DFT results

* LaAgAl3 [Cmcm]: r²SCAN (remark: metallic, and in good metals electrons carry most of the heat) K/μ 2.02, compressional wave velocity 5.09 km s⁻¹, shear-wave speed cs 2.78 km s⁻¹, average sound velocity 3.10 km s⁻¹, Debye temperature 334 K, amorphous limit of the lattice thermal conductivity 0.78 W m⁻¹ K⁻¹